Computed values

## AgRhF4 (P21/c)
r2SCAN results
gap slope with pressure: 15.7 meV/GPa
calculated gap slope with log volume: -0.90 eV
calculated least direct gap slope with log volume: -1.39 eV
hydrostatic bulk modulus: 57.7 GPa

## SrGaIrO₅ (C2/c)
r2SCAN results
gap slope with pressure: -3.7 meV/GPa
calculated gap slope with log volume: 0.40 eV
calculated least direct gap slope with log volume: 0.45 eV
log moment slope with log volume: 0.82
hydrostatic bulk modulus: 109 GPa

## ordered Ba₀.₅Sr₀.₅ZnOTe (P3m1)
r2SCAN results
gap slope with pressure: 88.0 meV/GPa
calculated gap slope with log volume: -4.26 eV
calculated least direct gap slope with log volume: -4.26 eV
hydrostatic bulk modulus: 48.5 GPa

## InGeF5 (C2/m)
r2SCAN+rVV10 results
gap slope with pressure: 7.8 meV/GPa
calculated gap slope with log volume: -0.19 eV
calculated least direct gap slope with log volume: 0.45 eV
hydrostatic bulk modulus: 24.5 GPa

## Sr₂MgMoN₄ (Pmmn)
r2SCAN results
gap slope with pressure: 11.1 meV/GPa
calculated gap slope with log volume: -1.07 eV
calculated least direct gap slope with log volume: -0.98 eV
hydrostatic bulk modulus: 96.3 GPa

## C₁₅H₁₀CsNO₄ (P2₁)
r2SCAN+rVV10 results
gap slope with pressure: -124 meV/GPa
calculated gap slope with log volume: 1.89 eV
calculated least direct gap slope with log volume: 1.85 eV
hydrostatic bulk modulus: 15.2 GPa

## CdVF₆ (P1̄)
r2SCAN+U results
gap slope with pressure: -26.3 meV/GPa
calculated gap slope with log volume: 0.45 eV
calculated least direct gap slope with log volume: 0.21 eV
log moment slope with log volume: 0.00
hydrostatic bulk modulus: 17.0 GPa

## rhombohedral lanthanum oxide fluoride
r2SCAN results
gap slope with pressure: 9.7 meV/GPa
calculated gap slope with log volume: -1.16 eV
calculated least direct gap slope with log volume: -1.16 eV
hydrostatic bulk modulus: 119 GPa

## Co₂Ti₃P₆TeO₂₄ (R3)
r2SCAN+U results
gap slope with pressure: -6.8 meV/GPa
calculated gap slope with log volume: 0.66 eV
calculated least direct gap slope with log volume: 0.72 eV
log moment slope with log volume: 0.08
hydrostatic bulk modulus: 97.0 GPa

## ordered Hg₀.₅Cd₀.₅Se (Cm)
r2SCAN+rVV10 results
gap slope with pressure: 31.1 meV/GPa
calculated gap slope with log volume: -1.66 eV
calculated least direct gap slope with log volume: -1.66 eV
hydrostatic bulk modulus: 53.4 GPa

## HgZn₂Se₃ (Cc)
r2SCAN+rVV10 results
gap slope with pressure: 48.6 meV/GPa
calculated gap slope with log volume: -3.05 eV
calculated least direct gap slope with log volume: -3.05 eV
hydrostatic bulk modulus: 62.6 GPa

## LaAgO2 (R-3m)
r2SCAN results
gap slope with pressure: 29.9 meV/GPa
calculated gap slope with log volume: -2.94 eV
calculated least direct gap slope with log volume: 0.95 eV
hydrostatic bulk modulus: 98.4 GPa

## Cu₂NiAsO₆ (C2/c)
r2SCAN+U results
gap slope with pressure: 3.7 meV/GPa
calculated gap slope with log volume: -0.48 eV
calculated least direct gap slope with log volume: -0.03 eV
log moment slope with log volume: 0.58
hydrostatic bulk modulus: 129 GPa

## CdCl2-type nickel dichloride
r2SCAN+U+rVV10 results
gap slope with pressure: -20.2 meV/GPa
calculated gap slope with log volume: 0.50 eV
calculated least direct gap slope with log volume: 0.14 eV
log moment slope with log volume: 0.02
hydrostatic bulk modulus: 24.6 GPa
experimental value: bulk modulus = 25.3 GPa

## C₁₂H₁₂CdI₂N₂ (C2/c)
r2SCAN+rVV10 results
gap slope with pressure: -0.3 meV/GPa
calculated gap slope with log volume: 0.00 eV
calculated least direct gap slope with log volume: -0.23 eV
hydrostatic bulk modulus: 11.6 GPa

## Sr₂AlO₃F (P4/nmm)
r2SCAN results
gap slope with pressure: 42.1 meV/GPa
calculated gap slope with log volume: -4.91 eV
calculated least direct gap slope with log volume: -5.16 eV
hydrostatic bulk modulus: 117 GPa